a single W adatom on Ru(0001) with Mg in a quarter of its top layer | transition-state theory on r2SCAN+rVV10 with PBEsol's prefactor (remark: not checked against measurements; the slab's magnetism may be an artefact; the added element's arrangement is assumed) | single-path hopping rate in the most favourable direction at 25 °C 4.7e-32 s⁻¹ | single-path hopping rate in the most favourable direction at 100 °C 3e-23 s⁻¹ | single-path hopping rate in the most favourable direction at 250 °C 3.4e-13 s⁻¹ | single-path hopping rate in the most favourable direction at 400 °C 1.3e-07 s⁻¹